Calculated properties

Within MACE-MPA-0 (machine-learned potential), Mo2WPt6CuNi2 [Cmmm] is found to have an arithmetic mean of the Voigt and Reuss shear moduli of 92.78 GPa, a Young's modulus (Voigt–Reuss–Hill average) of 244.8 GPa, a maximum zone-centre phonon frequency ω_max of the modelled cell of 199.8 1/cm, a mixing enthalpy with respect to Cmmm Mo2WPt6Cu3 and Cmmm Mo2WPt6Ni3 of 3.129 meV/atom, a Poisson's ratio from the Hill-averaged bulk and shear moduli of 0.319 and a speed of sound (longitudinal, polycrystalline) of 4.616 km s⁻¹.
the Co-Cu compound Co8Cu [I4/mmm] was studied in PBEsol, where its DOS within ~0.2 eV of EF equals 1.031 states/eV per atom, its spin polarization near EF equals -68.98 %, its arithmetic mean of the Voigt and Reuss shear moduli equals 106.5 GPa, its Young's modulus (Voigt–Reuss–Hill average) equals 277.1 GPa, its elastic tensor component C11 equals 412.8 GPa and its elastic tensor component C12 equals 95.53 GPa.